Simulation summary

compound; symmetry; functional; isotropic shear modulus [GPa]; tensile modulus (isotropic) [GPa]; isotropic transverse contraction ratio; C11 [GPa]; C12 [GPa]; C13 [GPa]
lithium nitride LiN3; #12; LDA; 25.8; 65.8; 0.275; 92.4; 26.8; 25.6